| compound | symmetry | system | method | remark | result |
|---|---|---|---|---|---|
| otherwise H-saturated Si(001)-2×1 with one Ge surface layer | - | band of the symmetric Ge-Si stretch of SiH2 bonded to two Ge (one mode per cell) at the reacting site before the step SiH2* → Si* + H2(g) (bridging the two atoms of one dimer (Ge and Ge)), 2.4 nm² cell | PBEsol | not checked against measurements | infrared intensity (per cell, field normal to the surface) 0.2 km/mol |
| SnF₄ surface with (001) orientation | - | reaction SnI3* + F* → Sn vacancy + SnFI3(g) at a top Sn atom (originally bonded to 6 F), 1.65 nm² cell | HSE06-D3(BJ)//r2SCAN+rVV10 | not checked against measurements; a state may be metastable | desorption energy of the etch product 2.17 eV |
| hydroxyl-covered anatase TiO₂(001) with a terminal OH density of 4.7 × 10¹⁴ cm⁻² | - | Ti atom (in F3Ti; bonded to 3 F, and to 2 O of the surface) of the adsorbed product of the step O-H* + TiF4 → O-TiF3* + HF, coverage 0.78 per nm² | r2SCAN ΔSCF on r2SCAN+rVV10 geometries | its lab check passed, but had no case like this; the real surface's full reconstruction is left out; its calibration, in a metal, may not carry over; the product may have lower forms; less sure, as electrons probably drifted into a level that the hole pulls down; less sure for a transition metal in a compound | core-level Ti 2p3/2 binding energy (from the vacuum level of the adsorbate-free surface, calibrated to one measured line) 464.12 eV |
| a-InZnO (In:Zn = 5:1) | - | H atom (neighbours In at 1.83 Å (which has 5 O), In at 2.27 Å (5 O), In at 2.40 Å (5 O); nearest O at 2.70 and 2.81 Å) at interstitial H (charge -1; as H on metal; nearest metals In at 1.8 Å, In at 2.3 Å, In at 2.4 Å, In at 3.6 Å and In at 3.7 Å) | LAK on r2SCAN geometries | such values missed their lab check, which had only other elements; a learned potential made the glass; usually not the lowest form at this charge; includes a lasting rearrangement of the glass | quadrupole coupling C_Q of ²H 0.048 MHz; field-gradient asymmetry η 0.45 |
| extra Ag atom in porous organosilicate glass (SiCOH) with two methyl groups to three Si | - | charge +2, Fermi level at mid-gap, mean over cells' lowest sites | r2SCAN+rVV10 on r2SCAN geometries | not checked against measurements; the glass is a bond-switching model | solution energy (against bulk Ag) 5.94 eV; solution energy (against a free Ag atom) 2.77 eV |
| bixbyite In2O3 | Ia-3 | Ni migration by the interstitial mechanism, path: the lowest for long-range travel, charge +2 | PBEsol | not checked against measurements | migration barrier 0.87 eV; migration volume (positive if pressure raises the barrier) 6.7 Å³ |
| reaction Ir(EtCp)(chd)* + O* → Ir(chd)* + cyclo[C(CH2CH3)(O)CHCHCHCH]* on Ir(111) precovered with 7.4 O per nm² | - | 1.61 nm² cell, chd: 1,3-cyclohexadiene | harmonic transition-state theory on optB88-vdW//rev-vdW-DF2 | the same calculation in rev-vdW-DF2 missed its lab check on clean surfaces' barriers; includes a transfer of charge that depends on the cell, and is probably overstated; an adsorbed state may be short-lived; the path may rise further; only an estimate, as no saddle converged; may be too fast, as any rise to the separated fragments isn't counted | log10 of the forward rate constant in s⁻¹ (200 °C, per site at unit coverages) -2.0; log10 of the forward rate constant in s⁻¹ (300 °C, per site at unit coverages) 0.7; log10 of the forward rate constant in s⁻¹ (400 °C, per site at unit coverages) 2.5 |
| a-InGaZnO (In:Ga:Zn = 2:1:3) | - | O atom (bonded to 2 In and 1 Zn at 1.98 to 2.12 Å), defect-free, quenched sample 3 | r²SCAN | such values missed their lab check; a learned potential made the glass | quadrupole coupling C_Q of ¹⁷O 4.93 MHz; field-gradient asymmetry η 0.45 |
| one Ar atom on free-standing monolayer H-phase MoSe₂ with a single Se → O substitution in the upper Se layer | - | at the transition state for passing through | r2SCAN+rVV10 | bonds of the sheet break open; new bonds form within the sheet | harmonic wavenumber of the guest with the sheet held still (highest mode) 347 cm-1; harmonic wavenumber of the guest with the sheet held still (2nd highest mode) 189 cm-1; real wavenumber along the path with the sheet held still 114 cm-1 |
| trisilicon tetranitride (Si₃N₄) | - | N primary knock-on atom (PKA), β-Si3N4 structure, on a threefold axis, bonded to 3 Si, 182-atom cell at 0 K, kicked about 3° off the line of one of its bonds, towards that neighbour, 3° from pointing at a bonded neighbour, 87° from the c axis, on a line that passes 0.1 Å from the Si atom 1.7 Å ahead, one trajectory after a recoil of 51.4 eV | r2SCAN molecular dynamics | - | distance of the struck atom from its site (at 26.03 fs) 1.58 Å; distance of the struck atom from its site (at 39.06 fs) 2.51 Å; distance of the struck atom from its site (at 58.71 fs) 2.61 Å; distance of the struck atom from its site (at 89.22 fs) 2.52 Å; distance of the struck atom from its site (at 130.96 fs) 2.72 Å; distance of the struck atom from its site (at 196.8 fs) 2.89 Å |
| one O atom on free-standing graphene with a trivacancy | - | - | r2SCAN+rVV10 | not checked against measurements; roughly relaxed, and needn't be a minimum or a saddle | energy relative to the free atom (held at the neck of the widest channel) -4.83 eV |
| gaseous Co(MeCp)(chd)⁻ | - | doublet, anion of: (1,3-cyclohexadiene)(methylcyclopentadienyl)cobalt | ωB97M-V//ωB97X-D3(BJ) | - | electronic energy of the quartet relative to the doublet 0.23 eV |
| the gas-phase dissociation TiCl3(dmae)⁻ → TiCl2(dmae) + Cl⁻ | - | dmae: 2-dimethylaminoethoxo | ωB97M-V//ωB97X-D3(BJ) | not checked against measurements | dissociation energy at 0 K 2.07 eV |
| SiH₃CH₃(ads) → SiH₂CH₃(ads) + H(ads) on C54 TiSi₂(111) (Si termination, C₆H₆ precoverage 1.7 nm⁻²) | - | 1.82 nm² cell | optB88-vdW//rev-vdW-DF2 | not checked against measurements; an adsorbed state may be short-lived | reaction energy (each species adsorbed separately) -0.34 eV |
| gas-phase reaction MoH2Cp2 + Si(NH2)4 → MoH2(NH2)Cp + Si(NH2)3(cyclo[CHCHCHCHCH]) | - | second reactant: a molecular model of an amino group; surface modeled: silicon nitride | transition-state theory with Eckart tunneling on ωB97M-V//ωB97X-D3(BJ) | not checked against measurements; another of the model's groups binds in the highest saddle, which may lie too low; a lower saddle may exist | log10 of the rate constant in cm³ molecule⁻¹ s⁻¹ (100 °C, high-pressure limit) -50.3; log10 of the rate constant in cm³ molecule⁻¹ s⁻¹ (200 °C, high-pressure limit) -43.0; log10 of the rate constant in cm³ molecule⁻¹ s⁻¹ (300 °C, high-pressure limit) -38.2; log10 of the rate constant in cm³ molecule⁻¹ s⁻¹ (400 °C, high-pressure limit) -34.9 |
| Ni2Al3 | P-3m1 | V migration by the vacancy mechanism, on Al's site, paired with a vacancy of Al | r²SCAN | - | Bader charge of V (at the transition state) 1.03 e; magnetic moment of V (at the transition state) 1.26 μB; relaxation volume (at the transition state) -2.3 Å³; shortest V-Ni distance (at the transition state) 2.38 Å; shortest V-Al distance (at the transition state) 2.76 Å |